Computed values

Calculations on Cd3Mg2S5 in R-3m with PBEsol yield an average volume per atom of 18.8 A^3/atom.